Calculated properties

Calculations on YSc2In2N5 in Immm, #71 ((001)-plane biaxial strain: +1.6%) with rev-vdW-DF2 yield a conduction-band effective mass of 0.15 mₑ.

Calculations on ordered PbS0.5Se0.5 in Amm2, #38 with optB88-vdW (remark: doubtful) yield a conduction-band effective mass of 0.16 mₑ.

Calculations on Ga2InP3 in P3m1 (-2.25% biaxial strain in the (0001) plane) with optB88-vdW yield a conduction-band effective mass of 0.09 mₑ.

With rev-vdW-DF2, we obtain for a 2D form of ordered GeSe0.5Te0.5 (uniaxially strained in-plane by -2%, normal to a shortest lattice vector) a conduction-band effective mass of 0.16 mₑ.

Calculations on Al3GaSb2As2 in Cmm2 (+3.6% biaxial strain in the (001) plane) with PBE (remark: doubtful: the gap is so narrow that the bands may be inverted) yield a conduction-band effective mass of 0.12 mₑ.

Calculations on ordered Sn0.75Si0.25O2 in C2, #5 with LDA yield a conduction-band effective mass of 0.27 mₑ.

Calculations on ordered Sc0.25Ga0.25Al0.5N in P-42m, #111 ([001]–[100] shear strain: +0.75%) with LDA yield a conduction-band effective mass of 0.90 mₑ.

Calculations on ordered Mg0.1Cd0.1Zn0.8Se in P3m1, #156 with PBEsol yield a conduction-band effective mass of 0.10 mₑ.

Calculations on Cd4S3Se in P-43m with PBE yield a conduction-band effective mass of 0.10 mₑ.

Calculations on PbSnO2 in P4mm, #99 (-1% uniaxial deformation along [001]) with PBE+D3(BJ) yield a conduction-band effective mass of 0.25 mₑ.

Calculations on Pb3SnTi2O9 in P4/mmm, #123 with AM05 yield a conduction-band effective mass of 0.71 mₑ.

With BLYP, we obtain for MgSn2O5 in Cmcm, #63 (pressurized to 5 GPa) a conduction-band effective mass of 0.28 mₑ.